amorphous SiO₂ surface with an OH density of 4.1 nm⁻², reaction O-H* + MoO2Cl2 → O-MoO2Cl* + HCl at a full inhibitor layer of bis(dimethylamino)dimethylsilane (bound by SiMe2(NMe2)2 + H* → SiC4H12N* + C2H7N; 2.1 per nm²), 1.45 nm² surface unit cell, gas-phase pressure of 10 Pa / transition-state theory on rev-vdW-DF2//r²SCAN+rVV10 (remark: not checked against measurements; one patch of a glass that a learned potential made; the slab has a lower form; with estimated vibrations) / Arrhenius E_a of the reaction from the adsorbed state at 400 °C 0.94 eV / common logarithm of the forward reaction rate coefficient (per second, from the adsorbed state) at 400 °C 6.2 / log10 of the backward rate constant (s⁻¹) at 400 °C 11.1 / log10 of the reactive sticking coefficient at 400 °C -6.1